Computed values

Calculations on a loss peak (mostly the Si-H stretch of SiH2 bonded to N and O; the higher in wavenumber of 2 such) in the infrared difference spectrum (after less before, reacting groups only, field normal to the surface, 20 cm-1 line width) of the step O-H* + O-SiH2(NHtBu)* → (O)2SiH2* + tBuNH2 (earlier: SiH2(NHtBu)2 binds at O-H and loses NHtBu as tBuNH2) on a-InGaZnO4 (6.9 OH/nm²) (1.2 nm² cell) with r2SCAN+rVV10 (remark: such values missed their lab check in r2SCAN+rVV10; one small patch, and a learned potential made the glass; the product may have lower forms) yield a harmonic wavenumber of 2243 cm-1.
With r²SCAN, we obtain for the Hf-Si pair (Hf_Y–Si_Y) in bixbyite Y2O3 (charge 0, C1 symmetry, local vibrational mode: the 3rd highest of 3) (remark: its lab check passed, but had no case like this) a harmonic wavenumber of 705 cm-1 and a harmonic wavenumber (³⁰Si in place of ²⁸Si at the defect's Si) of 700 cm-1.
Calculations on Ga on Zn's site next to Na on Zn's site in wurtzite ZnO [P63mc] (charge 0, C1 symmetry, local vibrational mode: the 2nd highest of 3 found about its light atoms, mostly of atoms other than the defect's Na) with HSE06 at r2SCAN's lattice (remark: its lab check passed, but had no case like this; the defect has a further local mode, which wasn't calculated; may lie within the host's longitudinal optical band) yield a harmonic wavenumber of 609 cm-1.
Calculations on the Al-Cu pair (Al_Si–Cu_i) in low quartz (SiO2) (charge +1, C1 symmetry, local vibrational mode: the 2nd highest of 2, mostly of atoms other than the defect's Al, in a phonon gap) with PBEsol at r2SCAN's lattice (remark: its lab check passed, but had no case like this; may lie within the host's longitudinal optical band) yield a harmonic wavenumber of 881 cm-1.
Calculations on a gain peak (mostly the N-H stretch of weakly hydrogen-bonded NH2 bonded to Si) in the infrared difference spectrum (after less before, reacting groups only, field normal to the surface, 20 cm-1 line width) of the step N-H* + HfI4 → N-HfI3* + HI on β-Si3N4(0001) (NH2: 6.0 nm⁻², NH: 6.0 nm⁻²) (1.5 nm² cell) with r2SCAN+rVV10 (remark: such values missed their lab check in r2SCAN+rVV10; the product may have lower forms) yield a harmonic wavenumber of 3431 cm-1.
Calculations on the band of the Ir-H stretch of IrH bonded to 9 Ir (one mode per cell) at the reacting site after the step Pt(MeCp)Me3 → C9H15Pt* + H* (Pt(MeCp)Me3 dissociates at a C-H bond of the ring's methyl) on pristine Ir(111) (1.0 nm² cell) with r2SCAN+rVV10 (remark: such values missed their lab check in r2SCAN+rVV10; the product may have lower forms) yield a harmonic wavenumber of 2177 cm-1, an anharmonic wavenumber (Morse estimate) of 2091 cm-1 and a harmonic wavenumber with D in place of H of 1543 cm-1.
Calculations on the band of the twist of CH2 bonded to two C (mixed with the rock of CH3 bonded to C; one mode per cell) at the reacting site after the step O-H* + Ru(EtCp)2 → O-Ru(EtCp)* + EtCpH on (0001)-oriented α-Al2O3 with a hydroxylated surface (15.3 bridging OH sites/nm²) (1.4 nm² cell) with r2SCAN+rVV10 (remark: such values missed their lab check in r2SCAN+rVV10; the product may have lower forms) yield a harmonic wavenumber of 1276 cm-1 and a harmonic wavenumber with D in place of H of 978 cm-1.
With PBEsol at r2SCAN's lattice, we obtain for the Ta-H pair (Ta_Hf–H_i) in HfZrO4 [Pc] (polar orthorhombic phase, Hf and Zr in alternate (001) planes, charge -1, C1 symmetry, local vibrational mode: the 2nd highest of 3) a harmonic wavenumber of 1381 cm-1.
With HSE06 at r2SCAN's lattice, we obtain for C on Si's site next to Sc on Si's site in 4H-SiC [P63mc] (4H polytype, charge -1, C1 symmetry, local vibrational mode: the 3rd highest of 5, in a phonon gap) (remark: its lab check passed, but had no case like this) a harmonic wavenumber (96-site cell, one k-point) of 710 cm-1.
With rev-vdW-DF2, we obtain for the band of the skeletal bend at W bonded to five F and three Ru (mixed with the Ru-F stretch of F bonded to Ru and W; the lower in wavenumber of 2 such; one mode per cell) at the reacting site before the step WF5* → WF4* + F* (earlier: WF6 dissociates at its bond to F) on bare Ru(0001) (1.0 nm² cell) (remark: such values missed their lab check in r2SCAN+rVV10) a harmonic wavenumber of 311 cm-1.
Calculations on the band of the Al-O stretch of OH bonded to Al (mixed with the motion of the slab's own bonds; one mode per cell) at the reacting site after the step O-H* + Hf(NMe2)4 → O-Hf(NMe2)3* + HNMe2 on AlN(10-10), with one OH on each top Al and one H on each top N (0.9 nm² cell) with r2SCAN+rVV10 (remark: noisy force constants; the product may have lower forms) yield a harmonic wavenumber of 792 cm-1 and a harmonic wavenumber with D in place of H of 770 cm-1.
Calculations on the C-Mg pair (C_O–Mg_Zr) in baddeleyite (ZrO2) (charge 0, at a 3-fold site of O, C1 symmetry, local vibrational mode: the only one, mainly a stretch of O-C) with HSE06 at r2SCAN's lattice (remark: its lab check passed, but had no case like this) yield a harmonic wavenumber of 1298 cm-1.
With GGA-PBEsol, we obtain for the band of the Si-H stretch of SiH bonded to three Si (4 modes per cell) beside the reacting site before the step BCl3(g) → BCl2* + Cl* (at two bonded surface atoms (bare Si and bare Si)) on H-terminated Si(110) (apart from the reaction site) (1.3 nm² cell) a harmonic wavenumber (intensity-weighted mean) of 2081 cm-1.
With r2SCAN+rVV10, we obtain for the band of the Hf-O stretch of O bonded to Hf and three La (mixed with the La-O stretch of O bonded to Hf and three La; Hf-O stretch of O bonded to Hf and two La; one mode per cell) at the reacting site after the step HfCl4 → HfCl3* + Cl* on bare hexagonal La2O3(0001) (1.2 nm² cell) (remark: such values missed their lab check in r2SCAN+rVV10; other bonds also changed, which the equation doesn't show; the product may have lower forms) a harmonic wavenumber of 578 cm-1.
Calculations on the Ge-C pair (Ge_C–C_i) in cubic diamond (C) (charge -1, Cs symmetry, local vibrational mode: the 2nd highest of 5 found about its light atoms) with r²SCAN (remark: the defect has a further local mode, which wasn't calculated) yield a harmonic wavenumber of 1631 cm-1 and a harmonic wavenumber (¹³C in place of ¹²C at the defect's C) of 1597 cm-1.
Calculations on the band of the O-H stretch of hydrogen-bonded OH bonded to two Hf (the lower in wavenumber of 2 such; one mode per cell) at the reacting site after the step O-H* + MoOCl4 → O-MoOCl3* + HCl on hydroxylated monoclinic HfO2(-111), with 2.3 terminal OH and 2.3 bridging OH per nm² (1.3 nm² cell) with GGA-PBEsol (remark: such values missed their lab check in r2SCAN+rVV10; other bonds also changed, which the equation doesn't show; the product may have lower forms) yield a harmonic wavenumber of 3114 cm-1.
Calculations on a substitutional Li impurity at the In site (Li_In) in InP (charge -2, Td symmetry, local vibrational mode: the 2nd highest of 3, mostly of atoms other than the defect's Li, in a phonon gap) with HSE06 at r2SCAN's lattice (remark: its lab check passed, but had no case like this) yield a harmonic wavenumber (64-site cell, one k-point) of 266 cm-1.
With r²SCAN, we obtain for the In-Si pair (In_Ga–Si_Ga) in GaN (charge +1, C1 symmetry, local vibrational mode: the 5th highest of 7, in a phonon gap) (remark: its lab check passed, but had no case like this) a harmonic wavenumber of 400 cm-1, a harmonic wavenumber (³⁰Si in place of ²⁸Si at the defect's Si) of 395 cm-1 and a harmonic wavenumber (¹⁵N in place of ¹⁴N at an N 1.76 Å from the defect's Si) of 399 cm-1.
Calculations on the band of the antisymmetric deformation of CH3 bonded to Mo and Si (mixed with the umbrella of CH3 bonded to Mo and Si; the lower in wavenumber of 2 such; one mode per cell) at the reacting site before the step Cl* + SiMe3* → SiMe3Cl (earlier: SiMe3Cl dissociates at its bond to Cl) on bare Mo(110) (1.1 nm² cell) with rev-vdW-DF2 (remark: such values missed their lab check in r2SCAN+rVV10) yield a harmonic wavenumber of 1268 cm-1.
With r²SCAN, we obtain for an interstitial H atom (H_i) in GaP (charge +1, C3v symmetry, local vibrational mode: the 4th highest of 4, mostly of atoms other than the defect's H, in a phonon gap) (remark: its lab check passed, but had no case like this) a harmonic wavenumber of 287 cm-1.
With rev-vdW-DF2, we obtain for the band of the antisymmetric deformation of GeH3 bonded to Ge (2 modes per cell) at the reacting site after the step GeH4(g) → GeH3* + H* (at the two atoms of one dimer (bare Ge and bare Ge)) on adsorbate-free Ge(001)-(2x1) (2.6 nm² cell) (remark: the product may have lower forms) a harmonic wavenumber (intensity-weighted mean) of 846 cm-1.
Calculations on the N-P pair (N_Se–P_Se) in 2H-WSe2 [P63/mmc] (2H polytype, at the measured lattice, charge 0, C1 symmetry, local vibrational mode: the 6th highest of 7, mainly a stretch of W-P) with r²SCAN yield a harmonic wavenumber of 346 cm-1.
Calculations on a vacancy of Al next to interstitial H in zinc-blende AlAs [F-43m] (charge 0, C3v symmetry, local vibrational mode: the 2nd highest of 2, a bend or wag of H across its bond to As, 2-fold degenerate) with HSE06 at r2SCAN's lattice (remark: the ground state's spin is unsure) yield a harmonic wavenumber (64-site cell, one k-point) of 550 cm-1.
With rev-vdW-DF2, we obtain for the band of the Mo-O stretch of O bonded to Mo and Pt (one mode per cell) at the reacting site after the step MoO2Cl2 → MoO2Cl* + Cl* on bare Pt(111) (1.1 nm² cell) (remark: such values missed their lab check in r2SCAN+rVV10; the product may have lower forms) a harmonic wavenumber of 780 cm-1.